First-principles data

formula; case; functional; remark; result
amorphous SiO2 of low density; one NO molecule, at one cell's lowest site, centred 3.03 Å from the nearest atom of the undisturbed glass, closest contact N to O 2.90 Å; PBE0-D3(BJ) on r2SCAN+rVV10 geometries; "not checked against measurements; the glass is a bond-switching model; the search can miss sites where the gas takes an electron or reacts"; solution energy (relative to the free gas, negative if bound) -0.25 eV
a free-standing (011) film of 8 cation layers cut from polar orthorhombic (Pca21) HfO2; polar axis c, with 1 × (O replaced by N on the positive face and H⁺ added on the negative face) per 37 Å² cell; LDA on r2SCAN+rVV10 geometries; "not checked against measurements; the bare film is only metastable"; reaction energy per pair of surface charges added to the bare film, consuming NH₃ and releasing H₂O (negative = favorable) 0.201 eV
Rh in place of one Ru atom 2.1 Å below the Ru(0001) surface; -; rev-vdW-DF2; this method missed its lab check on pure metals; "substitution energy E_sub (Rh on the Ru site, elemental solid reference states) 0.15 eV; energy change on moving the impurity to this site from an equivalent site 4.2 Å below the surface 0.20 eV"
Si GB diffusion in bcc W (along the Σ3(112)[11̄0] STGB); -; DFT (PBEsol); the same calculation in r2SCAN missed its lab check; "relative energy of substitutional Si, referenced to the most stable Si state there 0.00 eV; excess energy of the Si_W–V_W defect complex over the most favorable Si state there 2.72 eV"